Within DFT (PBEsol), w-boron nitride (-1.2% isotropic strain within the (10-10) plane) is found to have a lattice parameter c of 4.154 Å, a theoretical density of 3.579 g/cm3, a mean nearest-neighbour distance of 1.548 Å, a shortest bond length from B to its first coordination sphere of 1.548 Å, a maximum first-shell B–neighbour separation r_max of 1.558 Å and a lattice strain Δd/d0 of the (10-10) planes of 0.257 %. Measurements on unstrained BN (wurtzite, P63mc) find a = 2.553, c = 4.228 Å (XRD) and a density of 3.48 g/cm³ (300 K).

ScAuC in No. 186 was studied in DFT (r2SCAN) (remark: doubtful), where its lattice parameter c equals 7.332 Å.